K2CaHfS4 (space group P2/m); sX-LDA; electron effective mass 0.51 m_e
Mg2Sc2Co (space group I4/mmm); r2SCAN; a-axis lattice constant 3.198 Å; cell parameter along the c axis 19.83 Å; mass density 3.234 g/cm^3; average nearest-neighbor distance 2.884 Å; average distance between Co and its 8 nearest neighbours 2.720 Å
cubic MoBaO3, biaxially strained by +3.6% in the (001) plane; HSE06; lowest ω_opt(Γ) (< 0 if imaginary) 125.2 cm-1
RbMgH3 (space group R-3m); PBEsol; ⟨ε_∞⟩ 3.488; polarization-averaged long-wavelength refractive index 1.868; Δn (n_e − n_o) 0.035